Computed values

| crystal | space group | system | method | remark | result | experiment |
|---|---|---|---|---|---|---|
| Li2TaOsO6 | R3 | - | MACE-MPA-0 (machine-learned potential) | - | K_0 122 GPa | - |
| TaNbP2 | Imm2 | +2.4% biaxial strain in the (010) plane, other dimensions held | SevenNet-0 (machine-learned potential) | without LO-TO splitting | highest Γ-point phonon frequency 291 cm-1 | - |
| ordered Hf0.5Ti0.5O2 | No. 7 | +0.5% uniaxial deformation along [100] | PBE | - | lattice parameter a 5.001 Å; b 4.976 Å; cell parameter along the c axis 5.362 Å; density ρ 7.277 g/cc; average distance from each atom to its closest neighbor 1.926 Å; minimum distance from O to its nearest neighbors 1.846 Å | unstrained Hf0.5Ti0.5O2 (Pbcn): density = 7.21 g/cm³ |
| Sr3MgNi4O8 | No. 47 | - | PBE+U | - | net magnetic moment μ 0.0 μB per atom | - |